Simulation summary

an O vacancy decorated with 2 F atoms in the interfacial region of Si4O5N2 on Si(001) (z = 0.6 Å into Si, with z = 0 at interface 2) was studied in r2SCAN meta-GGA (remark: one site in one model; a nearby site is lower; a lower state of another sort isn't counted; not checked against measurements), where its passivation reaction energy (negative if exothermic) exchanging atoms with F2 molecules (Fermi level at mid-gap of Si) equals -7.73 eV and its passivation reaction energy (negative if exothermic) from 2 HF, releasing H2 (Fermi level at mid-gap of Si) equals -2.09 eV.
N on O's site with added F near the interface of amorphous SiO2 on amorphous InGaZnO4 (model 2) (3.5 Å into the amorphous InGaZnO4 from interface 1) was studied in HISS (remark: one site in one model; includes a wider rearrangement of the stack; an unsure charge correction; not checked against measurements), where its passivation reaction energy (negative if exothermic) exchanging atoms with F2 molecules (Fermi level at mid-gap of amorphous InGaZnO4) equals -2.13 eV and its passivation reaction energy (negative if exothermic) from HF, releasing 1/2 H2 (Fermi level at mid-gap of amorphous InGaZnO4) equals 0.91 eV.
Within HSE06 hybrid DFT, Al on Ga's site with added F near the interface of amorphous HfO2 on amorphous InGaZnO4 (2.9 Å into the amorphous InGaZnO4 from interface 1) (remark: one site in one model; not checked against measurements) is found to have a passivation reaction energy (negative if exothermic) exchanging atoms with F2 molecules (Fermi level at mid-gap of amorphous InGaZnO4) of -1.69 eV and a passivation reaction energy (negative if exothermic) from HF, releasing 1/2 H2 (Fermi level at mid-gap of amorphous InGaZnO4) of 1.21 eV.
an O vacancy with added F near the interface of amorphous ZrO2 on amorphous Al2O3 (0.9 Å into the amorphous Al2O3 from interface 1) was studied in HSE06 hybrid DFT (remark: one site in one model; includes a wider rearrangement of the stack; a lower structure may be missing; not checked against measurements), where its passivation reaction energy (negative if exothermic) exchanging atoms with F2 molecules (Fermi level at mid-gap of amorphous ZrO2) equals -4.20 eV and its passivation reaction energy (negative if exothermic) from HF, releasing 1/2 H2 (Fermi level at mid-gap of amorphous ZrO2) equals -1.30 eV.
a Ge dangling bond (backed by two Ge and one Si) with added F near the interface of SiO2 on relaxed Si0.25Ge0.75(001) (0.5 Å into the Si0.25Ge0.75 from interface 2) was studied in r2SCAN meta-GGA (remark: one site in one model; the site was built around H, so may be tight; a lower structure may be missing; not checked against measurements), where its passivation reaction energy (negative if exothermic) exchanging atoms with F2 molecules (Fermi level at mid-gap of Si0.25Ge0.75) equals -3.83 eV and its passivation reaction energy (negative if exothermic) from HF, releasing 1/2 H2 (Fermi level at mid-gap of Si0.25Ge0.75) equals -1.01 eV.
Within HSE06 hybrid DFT, the (V_O + F) complex near the SiO2/Si0.75Ge0.25(001) interface with Si0.75Ge0.25 coherently strained to Si (0.4 angstroms inside the SiO2 (amorphous) from interface 1) (remark: one site in one model; not checked against measurements) is found to have a passivation reaction energy (negative if exothermic) exchanging atoms with F2 molecules (Fermi level at mid-gap of Si0.75Ge0.25) of -3.33 eV and a passivation reaction energy (negative if exothermic) from HF, releasing 1/2 H2 (Fermi level at mid-gap of Si0.75Ge0.25) of -0.42 eV.
the nitrogen-vacancy–fluorine complex near the interface of Si3N4-capped polar GaN (interface 1 between GaN (Ga face, (0001)) and amorphous Si3N4, 5.1 Å into the Si3N4) was studied in HSE06 hybrid DFT (remark: one site in one model; includes a wider rearrangement of the stack; not checked against measurements), where its passivation reaction energy (negative if exothermic) exchanging atoms with F2 molecules (Fermi level at mid-gap of GaN) equals -3.32 eV and its passivation reaction energy (negative if exothermic) from HF, releasing 1/2 H2 (Fermi level at mid-gap of GaN) equals -0.42 eV.